Simulation summary

crystal & symmetry & case & method & result \\
\hline
LaCoSi₃ & I4mm & - & PBEsol+DMFT & largest long-lived d-shell local moment in the paramagnetic state 0.061 μB; largest instantaneous d-electron local moment 1.339 μB; quasiparticle mass renormalisation 1.101 \\
VFe₂Ni & R3̄m & on the lattice of MnFe2Ni & PBEsol+DMFT & largest long-lived d-shell local moment in the paramagnetic state 1.626 μB; largest instantaneous d-electron local moment 2.305 μB; quasiparticle mass renormalisation 3.248 \\
CoGa₂Se₄ & I4̄2m & +0.75% biaxial strain in the (001) plane & PBEsol+DMFT & largest long-lived d-shell local moment in the paramagnetic state 2.833 μB; largest instantaneous d-electron local moment 2.873 μB \\
Fe₃PbGe₂ & P6̄m2 & - & PBEsol+DMFT & largest long-lived d-shell local moment in the paramagnetic state 1.555 μB; largest instantaneous d-electron local moment 2.203 μB; quasiparticle mass renormalisation 3.879 \\
TiZr3S5Se3 & P3m1 & - & PBEsol+DMFT & largest long-lived d-shell local moment in the paramagnetic state 0.039 μB; largest instantaneous d-electron local moment 1.427 μB \\
LuMn₂Si₂ & I4/mmm & - & PBEsol+DMFT & largest long-lived d-shell local moment in the paramagnetic state 1.723 μB; largest instantaneous d-electron local moment 2.477 μB \\
RuBr₃ & C2/m & - & PBEsol+DMFT & largest long-lived d-shell local moment in the paramagnetic state 0.793 μB; largest instantaneous d-electron local moment 1.491 μB; quasiparticle mass renormalisation 2.324 \\
BaMnWO6 & P312 & - & PBEsol+DMFT & largest long-lived d-shell local moment in the paramagnetic state 2.944 μB; largest instantaneous d-electron local moment 3.148 μB \\
ilmenite MgTiO₃ & - & - & PBEsol+DMFT & largest long-lived d-shell local moment in the paramagnetic state 0.048 μB; largest instantaneous d-electron local moment 1.168 μB \\
Ta₅Rh & Cmmm & - & PBEsol+DMFT & largest long-lived d-shell local moment in the paramagnetic state 0.040 μB; largest instantaneous d-electron local moment 1.274 μB; quasiparticle mass renormalisation 1.015 \\
Sc₂TiSe₄ & Cmmm & - & PBEsol+DMFT & largest long-lived d-shell local moment in the paramagnetic state 0.824 μB; largest instantaneous d-electron local moment 1.673 μB; quasiparticle mass renormalisation 1.713 \\
Mn₂As₃P₅ & P1 & - & PBEsol+DMFT & largest long-lived d-shell local moment in the paramagnetic state 0.107 μB; largest instantaneous d-electron local moment 1.724 μB; quasiparticle mass renormalisation 1.238 \\
NbAuAl & P6₃/mmc & - & PBEsol+DMFT & largest long-lived d-shell local moment in the paramagnetic state 0.239 μB; largest instantaneous d-electron local moment 1.794 μB; quasiparticle mass renormalisation 1.189 \\
LiFeO₂ & P2/c & - & PBEsol+DMFT & largest long-lived d-shell local moment in the paramagnetic state 4.678 μB; largest instantaneous d-electron local moment 4.707 μB \\
W₂Mo₃C₅ & P6̄m2 & - & PBEsol+DMFT & largest long-lived d-shell local moment in the paramagnetic state 0.072 μB; largest instantaneous d-electron local moment 1.704 μB; quasiparticle mass renormalisation 1.037 \\
Sc₃Rh₂Zn & P4/mmm & - & PBEsol+DMFT & largest long-lived d-shell local moment in the paramagnetic state 0.018 μB; largest instantaneous d-electron local moment 1.185 μB; quasiparticle mass renormalisation 1.030 \\
B2 CoGa & Pm-3m & - & PBEsol+DMFT & largest long-lived d-shell local moment in the paramagnetic state 0.221 μB; largest instantaneous d-electron local moment 1.371 μB; quasiparticle mass renormalisation 1.489 \\
MAX-phase Mo₂GaC & - & - & PBEsol+DMFT & largest long-lived d-shell local moment in the paramagnetic state 0.088 μB; largest instantaneous d-electron local moment 1.748 μB; quasiparticle mass renormalisation 1.099 \\
Zn2TiSnO6 & R3 & - & PBEsol+DMFT & largest long-lived d-shell local moment in the paramagnetic state 0.027 μB; largest instantaneous d-electron local moment 1.160 μB \\
FeP & I4₁md & - & PBEsol+DMFT & largest long-lived d-shell local moment in the paramagnetic state 0.644 μB; largest instantaneous d-electron local moment 1.746 μB; quasiparticle mass renormalisation 1.877 \\
IrRu & Pmma & - & PBEsol+DMFT & largest long-lived d-shell local moment in the paramagnetic state 0.118 μB; largest instantaneous d-electron local moment 1.579 μB; quasiparticle mass renormalisation 1.110 \\
Nb4Pt & R-3m & - & PBEsol+DMFT & largest long-lived d-shell local moment in the paramagnetic state 0.141 μB; largest instantaneous d-electron local moment 1.744 μB; quasiparticle mass renormalisation 1.106 \\
B19 VPt & - & - & PBEsol+DMFT & largest long-lived d-shell local moment in the paramagnetic state 0.460 μB; largest instantaneous d-electron local moment 1.956 μB; quasiparticle mass renormalisation 1.452 \\
Ta₃W₂Co & P4/mmm & - & PBEsol+DMFT & largest long-lived d-shell local moment in the paramagnetic state 0.419 μB; largest instantaneous d-electron local moment 1.524 μB; quasiparticle mass renormalisation 1.233 \\